First-principles data

- cubic Zn$_{4}$SeS$_{3}$ (P$\bar{4}$3m), substitutional vanadium on the Zn site, ordered structure, atoms exchanged with the bulk elements: rev-vdW-DF2 with HSE06 band edges (remark: not checked against measurements) defect formation energy E^f for a mid-gap Fermi level 0.95 eV, equilibrium charge state for a mid-gap Fermi level 1 e
- PbZrO3 (Pbam), interstitial Pt, with the pure elements as reservoirs: r2SCAN with HSE06 band edges (remark: a lower state may be missing; not checked against measurements) defect formation energy E^f for a mid-gap Fermi level 2.51 eV, equilibrium charge state for a mid-gap Fermi level 0.00 e
- α-bismuth telluride, substitutional N on the Te site (NTe), 6c site, nearest neighbors 3 Bi + 2 Te, mean bond length 3.36 Å, elemental reservoirs with Δμ = 0: HSE06 hybrid DFT (remark: not checked against measurements) defect formation energy E^f for a mid-gap Fermi level 2.93 eV, equilibrium charge state for a mid-gap Fermi level -1 e, defect formation energy ΔH$_{D}$,q (q = -1, E$_{F}$ = E$_{V}$) 3.36 eV
- orthorhombic silicon carbodiimide nitride (Aea2), substitutional Pd on the C site (PdC), atoms exchanged with reservoirs of the pure elements: HSE06 hybrid DFT (remark: a hybrid suits this metal reservoir poorly; not checked against measurements) defect formation energy E^f for a mid-gap Fermi level 6.13 eV, equilibrium charge state for a mid-gap Fermi level -1 e, defect formation energy ΔH$_{D}$,q (q = +2, E$_{F}$ = E$_{V}$) 4.36 eV, defect formation energy ΔH$_{D}$,q (q = +1, E$_{F}$ = E$_{V}$) 5.01 eV, defect formation energy ΔH$_{D}$,q (q = 0, E$_{F}$ = E$_{V}$) 6.17 eV, defect formation energy ΔH$_{D}$,q (q = -1, E$_{F}$ = E$_{V}$) 9.02 eV